Gd3CuSiS7 (P63): calculated and measured properties

Lattice constant a. Calculations give 10.02 Å with PBE+U. Experiment gives 9.946 Å (hexagonal).

Lattice constant c. Calculations give 5.734 Å with PBE+U. Measurements give 5.67 Å (hexagonal).